Simulation summary

SrTiVO5 (C2/c)
functional: hybrid DFT (HSE06)
theoretical smallest direct gap: 1.88 eV